Simulation summary

With r²SCAN+rVV10, we obtain for perovskite KTaO3 ((001) film at -1% biaxial strain, space group P4mm, pseudocubic axes a ≤ b) (remark: not checked against measurements; functionals disagree on how polar it is; the cell is polar, so this may be a frozen ferroelectric's response; the soft mode is very sensitive to the pseudopotentials) an ionic polarization calculated from formal charges of 7.5 μC/cm2.